DFT results

formula; space group; lab value; method; remark; heat of formation [eV atom⁻¹]
Cs3Ni2O4Rb; Amm2, #38; -; r2SCAN+rVV10; -; -1.33
PTaZr; P-62m, #189; -; DFT-PBEsol; -; -1.00
InN4Sc2Y; P2/m, #10; -; DFT (LDA); doubtful: it includes the strain energy of another functional's geometry; -1.62
MnSi2V; F-43m, #216; -; rSCAN; doubtful; 0.00
PdSi4TiZr2; Pm, #6; -; DFT (r2SCAN); -; -0.66
In6NbSbTe4; C2/m; -; AM05; doubtful: it includes the strain energy of another functional's geometry; 0.03
Bi3InSe6; R3m, #160; -; HSE06+D3(BJ); -; -0.47
niobium disulfide; P63/mmc, #194; NbS2 (phase not stated): formation enthalpy = -356 kJ/mol (298.15 K); r2SCAN+rVV10; doubtful: it includes the strain energy of another functional's geometry; -1.27
CaRhAl; P-62m; -; r2SCAN+SOC; -; -0.65
Sc4AsN3; Pm-3m; -; revTPSS; doubtful: it includes the strain energy of another functional's geometry; -1.40
Ag2CaGa4Y; Amm2, #38; -; AM05; doubtful: it includes the strain energy of another functional's geometry; -0.48
Co2Al2Ge; P-3m1; -; DFT (r2SCAN); -; -0.32
La2ZnIn3; Cm; -; SevenNet-0 (machine-learned potential); -; -0.53
Ag3Al2GaLi3Sc3; Imm2, #44; -; DFT-PBEsol; -; -0.38
AgAuPt8; P2/m, #10; -; hybrid DFT (HSE06); -; 0.00
TaNbWCu; P4mm; -; optB88-vdW; -; 0.05
InPd2Zr; P63/mmc, #194; -; hybrid DFT (HSE06); -; -0.80
InO2Sb; P63/mmc, #194; -; DFT (r2SCAN); -; -1.32
Fe3Li2NaO6; C2/m, #12; -; DFT (r2SCAN); -; -1.81
In6N3OS2; C2/m, #12; -; DFT (r2SCAN); -; -0.19
Zr5Ag; P4/mmm; -; PET-MAD-S 1.6 (machine-learned potential); -; -0.01
CoFeRe; P3m1, #156; -; DFT (r2SCAN); doubtful; 0.19
LaRbSTe; R3m, #160; -; PET-MAD-S 1.6 (machine-learned potential); -; -2.00
stannite Cu2HgSiTe4; -; -; DFT (r2SCAN); -; -0.15